First-principles data

When the recoil ejection of Cl from the surface of H-terminated Si(111) (one H per surface Si) after addition of 1.7 HCl per nm² (Cl recoil perpendicular to and away from the surface, site 0.26 Å below the outermost atom, 1 Cl–Si surface bond, cell area 1.15 nm², 0 K) is calculated with r2SCAN meta-GGA, the length of its Cl-Si bond to the surface (before the kick) is 2.08 Å and the Bader charge of the kicked Cl (before the kick) is -0.75 e.